Calculations on the (10-12) surface plane of NiAs-type titanium monoantimonide with r2SCAN yield a work function of 4.1 eV.

With PBEsol, we obtain for the (210) surface of ThSi (Pnma) a work function of 3.4 eV.

Calculations on D019 WIr3 (P63/mmc) with r2SCAN+rVV10 yield a density of 22.01 g/cm³, an energy above competing phases of -67 meV/atom, a cohesive energy of 8.11 eV/atom and a states at Fermi level of 0.49 per eV per atom.

With r2SCAN, we obtain for AuInO2 (P63/mmc) a net moment of 0.0 μB/atom.

With r2SCAN, we obtain for the (21-30) surface plane of NiAs-type platinum monobismuthide (P63/mmc) a work function of 4.3 eV.

With r2SCAN, we obtain for ZrNb3In2C2 (P3m1) a density of 7.91 g/cm³, an energy above competing phases of 13 meV/atom, a cohesive energy of 6.22 eV/atom and a states at Fermi level of 0.33 per eV per atom.

With r2SCAN, we obtain for Ca2Ge (Pnma) a shear modulus of 24 GPa and a Young's modulus of 59 GPa.

Calculations on Rb2SnTe5 (I4/mcm) with r2SCAN+rVV10 yield a volume of 36 Å³/atom.

Calculations on CrFe3As4 (Pm) with r2SCAN yield a largest atomic moment of 2.58 μB, a magnetisation of 0.00 T, a size of the spin polarisation at Fermi level of 0.00 % and a lead of parallel spins over the best other order of -41 meV per magnetic atom.

Calculations on the (01-11) surface plane of Sc3OsCu2 (P-3m1) with r2SCAN yield a work function of 3.3 eV.

With r2SCAN, we obtain for the (110) surface plane of CsCl-type ZrZn a surface energy of 1.9 J/m2.

Calculations on C15 CaNi2 (Fd-3m) with r2SCAN, at 300 K with vibrations yield a volume at 300 K with vibrations by r2SCAN of 15.26 Å³ per atom.